Calculations on the band of the antisymmetric Ge-H stretch of GeH3 bonded to Ge (one mode per cell) at the reacting site before the step GeH3* → GeH* + H2(g) (at two bonded surface atoms (Ge-GeH3 and Ge-H)) on Si(110) with adsorbed H covering the rest of the surface (slab model with a cell area of 1.3 nm²) with PBEsol yield a band position (harmonic approximation) of 2075 cm-1.
With rev-vdW-DF2, we obtain for an adlayer of CN on Al/Rh-terminated RhAl(110) (1.01 nm² cell) (remark: at best metastable in rev-vdW-DF2; lies above a mixture of thinner and denser layers in rev-vdW-DF2; may be far too high, as forms that rebuild the surface were set aside) a work function Φ at 12.9 nm⁻² of 8.63 eV and a mean net charge per adsorbate from Bader analysis, coverage 12.9 per nm² of -0.62 e.